Computed values

## Ba2 Co1 N1 Pt1 (P4/mmm, tetragonal)
HSE06 results
remark: not the ground state; doubtful
lowest zone-center optical phonon frequency (negative if imaginary): 49.50 cm-1